First-principles data

## corundum (alumina), H_i–F_O complex, charge -1, spin 1/2, about C1 symmetry, nucleus: O with 4 Al at 1.84 to 2.13 Å, 2.13 Å from the atom with the most spin
r2SCAN on HSE06 geometries results
remark: this charge is never the stable one; in a test radical the isotropic part was over 25% off the all-electron value
isotropic hyperfine parameter a for ¹⁷O: -84.8 MHz
¹⁷O axial hyperfine parameter b with A∥ = a + 2b: -6.14 MHz

## monoclinic HfO2 (space group P21/c), interstitial C, charge -1, spin 1/2, about C1 symmetry, nucleus: O with 4 Hf at 2.15 to 2.27 Å, 2.68 Å from the atom with the most spin
DD-PBE0 on HSE06 geometries results
remark: this charge is never the stable one
isotropic hyperfine parameter a for ¹⁷O: -26.8 MHz
¹⁷O axial hyperfine parameter b with A∥ = a + 2b: -6.93 MHz
electric quadrupole interaction constant eQV_zz/h of O-17: 0.84 MHz
∫(ρ↑ − ρ↓) dV over the atom's Voronoi cell: 0.049 electrons

## low quartz (silica), Ge_Si–F_O complex, charge 0, spin 1/2, about C1 symmetry, nucleus: O with 2 Si at 1.61 to 1.62 Å, 2.8 Å from the atom with the most spin
PBEsol on HSE06 geometries results
isotropic hyperfine parameter a for ¹⁷O: -58.9 MHz
¹⁷O axial hyperfine parameter b with A∥ = a + 2b: -8.67 MHz
electric quadrupole interaction constant eQV_zz/h of O-17: -5.13 MHz
∫(ρ↑ − ρ↓) dV over the atom's Voronoi cell: 0.080 electrons